r2SCAN+U predicts that Mn2GeO4 [I-42d] has a maximum atomic magnetic moment μ_max of 4.08 Bohr magnetons, a magnetisation μ_0M of 0.00 T and an energy advantage of parallel spin alignment over the best alternative arrangement of -45.7 meV per magnetic atom.

HSE06 gives Ba2ZnH6 [No. 225] a calculated energy band gap of 2.77 eV.